Computed values

Q: What does ωB97M-V//r2SCAN+rVV10 give for the reaction Si-H* + EtOH → Si-OEt* + H2 (EtOH = ethanol) on Si(100)-(2×1), with one H on each dimer atom (1.18 nm² cell) (remark: r2SCAN+rVV10 missed its lab check on barriers)?
A: The activation barrier (from the adsorbed state) is 1.62 eV and the transition-state energy (relative to the separated reactants) is 1.23 eV.

Task: estimate the LC-ωPBE-D3(BJ)/SMD//B3LYP-D4 result for the aqueous cleavage of the Si-H bond of Si(SiH3)3-H (a cluster model of silicon) by water (helped by F⁻) (3 additional explicit H₂O, etchant at 1 mol L⁻¹, alternative pathway (associative) rather than the lowest found) (remark: this method missed its lab check).
Answer: Gibbs energy barrier at 25 °C (largest rise from the reactants or any minimum reached first) 160.7 kJ/mol